Calculated properties

At the HSE level, a neutral nickel vacancy (V_Ni) (4-fold site) in Ga4Ni3RuY2 [P-4m2] (30-atom cell, from the pure elements) (remark: doubtful: it includes the strain energy of another functional's geometry) shows a formation energy of 1.68 eV.

According to r²SCAN, a neutral Bi vacancy in KBiS2 [P-3m1] (36-atom cell, from the pure elements) has a formation energy of 4.65 eV.

At the DFT-LDA level, a neutral rhodium vacancy (V_Rh) (site 1 of 2) in BiRh2MgO6 [R3] (40-atom cell, from the pure elements) (remark: doubtful: it includes the strain energy of another functional's geometry) shows a formation energy of 2.85 eV.

According to TM, a neutral carbon vacancy (V_C) (next to 4 Si) in SnSi4C [Cm] (36-atom cell, from the pure elements) (remark: doubtful: it includes the strain energy of another functional's geometry) has a formation energy of 0.24 eV.

According to BEEF-vdW, a neutral native zinc interstitial (Zn_i) in AlZnCa6 [C2/m] (32-atom cell, from the pure elements) (remark: doubtful: it includes the strain energy of another functional's geometry) has a formation energy of 0.09 eV.

According to HSE, a neutral In vacancy (6-fold site) in PtAu3In2 [C2/m] (36-atom cell, from the pure elements) (remark: doubtful: it includes the strain energy of another functional's geometry) has a formation energy of 1.34 eV.

According to vdW-DF2, a neutral Se vacancy (6-fold site) in Sb2Se [P-3m1] (36-atom cell, Se-rich) (remark: doubtful: it includes the strain energy of another functional's geometry) has a formation energy of 1.48 eV.

According to PET-OMat-S (machine-learned potential), a neutral phosphorus vacancy (V_P) (site 4 of 4) in Ga2In5P4As3 [Cm] (42-atom cell, from the pure elements) has a formation energy of 2.41 eV.

At the r²SCAN level, a neutral copper vacancy (V_Cu) in InCuPt2 [I4/mmm] (32-atom cell, from the pure elements) shows a formation energy of 0.67 eV.

At the DFT-LDA level, a neutral O interstitial in LaZnAl [Pnma] (24-atom cell, from the pure elements) (remark: doubtful: it includes the strain energy of another functional's geometry) shows a formation energy of -4.78 eV.

At the SevenNet-l3i5 (machine-learned potential) level, neutral silver on the copper site (Ag_Cu) in Cu2AgPt9 [P4/mmm] (48-atom cell, from the pure elements) shows a formation energy of 0.61 eV.

According to r²SCAN, neutral interstitial hydrogen (H_i) in Nb2Ti3 [I4/mmm] (25-atom cell, Nb-rich) has a formation energy of -0.62 eV.

According to GGA-PBEsol, neutral selenium on the silver site (Se_Ag) (site 1 of 2) in AlCuAg2Se4 [I-4] (32-atom cell, from the pure elements) has a formation energy of 0.76 eV.

At the r²SCAN level, a neutral Br vacancy (3-fold site) in RbTaSBr4 [C2] (28-atom cell, from the pure elements) (remark: doubtful: it includes the strain energy of another functional's geometry) shows a formation energy of 2.76 eV.

At the OFR2 level, a neutral Si vacancy in BaAl2Si2 [I4/mmm] (25-atom cell, from the pure elements) (remark: doubtful: it includes the strain energy of another functional's geometry) shows a formation energy of 1.00 eV.

At the rVV10 level, a neutral H interstitial in Zr2TiVS8 [P-3m1] (36-atom cell, from the pure elements) (remark: doubtful: the cells may differ in a second way, such as a distortion that only some of them made, so their differences needn't come from the stated change) shows a formation energy of 1.21 eV.

At the GGA-PBEsol level, a neutral P-on-Co antisite in KH2CoPO5 [Pmn21] (40-atom cell, from the pure elements) shows a formation energy of 0.41 eV.

At the MACE-MPA-0 (machine-learned potential) level, a neutral Al interstitial in Ba2ZnAl7 [P-4m2] (40-atom cell, from the pure elements) shows a formation energy of 1.17 eV.

According to optB88-vdW, a neutral Bi vacancy in Pd3AuBi2Sb6 [R-3] (48-atom cell, from the pure elements) (remark: doubtful: it includes the strain energy of another functional's geometry) has a formation energy of 0.58 eV.

According to rVV10, a neutral Mn vacancy in MnCl2Br2 [P-1] (30-atom cell, from the pure elements) has a formation energy of 3.53 eV.

According to GGA-PBEsol, a neutral native rhodium interstitial (Rh_i) in Sn3RhIr2Mg3 [P-62m] (27-atom cell, from the pure elements) has a formation energy of 1.78 eV.

At the MS-PBEl level, a neutral S vacancy (site 2 of 2) in Zn5S2SeTe2 [R3m] (40-atom cell, from the pure elements) (remark: doubtful: it includes the strain energy of another functional's geometry) shows a formation energy of 3.53 eV.

At the GGA-PBEsol level, a neutral tin vacancy (V_Sn) (8-fold site) in Sn4Hf5 [P63/mcm] (36-atom cell, Hf-rich) shows a formation energy of -0.08 eV.

According to GGA-PBEsol, a neutral iron vacancy (V_Fe) in FeNiNa2F7 [Imma] (44-atom cell, from the pure elements) (remark: not the ground state; doubtful) has a formation energy of 5.76 eV.